At the PET-OMAD-S (machine-learned potential) level, Mo substituting for Sc (site 3 of 3) in Sc5O2 (P-1) (1 in 20) shows a substitution energy of 1.84 eV.

At the PET-OMAD-S (machine-learned potential) level, Lu substituting for Sc in Sc2Zn3In3 (Pmmm) (1 in 8) shows a substitution energy of 0.24 eV.

According to r2SCAN meta-GGA, Sn-site Ag (site 1 of 2) in barium strontium tin selenide (BaSrSn2Se4) (P2/m) (1-in-8 replacement) (remark: doubtful: it includes the strain energy of another functional's geometry) has a substitution energy of 1.01 eV.

According to r2SCAN meta-GGA, O-site Br (6-fold site) in tetragonal strontium titanate (I4/mcm) (1-in-24 replacement) has a substitution energy of 5.43 eV.

At the DFT (PBEsol) level, Pd-site Pt (site 2 of 3) in barium palladium zinc arsenide (Ba2Pd4ZnAs3) (P-4m2) (1-in-16 replacement) (remark: doubtful: the cells may differ in a second way, such as a distortion that only some of them made, so their differences needn't come from the stated change) shows a substitution energy of 0.07 eV.

At the HSE06 hybrid DFT level, Cd-site Re in ilmenite cadmium metastannate (1-in-8 replacement) (remark: doubtful: it includes the strain energy of another functional's geometry) shows a substitution energy of 3.94 eV.

According to r2SCAN meta-GGA, P-site Se in Sc2PAs (R-3m) (1-in-13 replacement) (remark: doubtful) has a substitution energy of -1.07 eV.

At the PET-OMat-S (machine-learned potential) level, Sb-site Se in Al2PSb (I-42d) (1-in-10 replacement) shows a substitution energy of -0.84 eV.

At the PET-OMAD-S (machine-learned potential) level, Au-site Cu in Au3Ag7Zn intermetallic (P3) (1-in-9 replacement) shows a substitution energy of 0.36 eV.

According to DFT-LDA, B-site Al in hR24-tungsten triboride (1-in-24 replacement) (remark: doubtful: it includes the strain energy of another functional's geometry) has a substitution energy of 3.87 eV.

According to r2SCAN+rVV10, Zn-site In in Sc4Co3Zn intermetallic (P4/mmm) (1-in-4 replacement) (remark: doubtful: it includes the strain energy of another functional's geometry) has a substitution energy of -0.34 eV.

According to r2SCAN meta-GGA, Zn-site In (next to 4 Te) in HgZnSeTe (P-4m2) (1-in-8 replacement) has a substitution energy of 0.85 eV.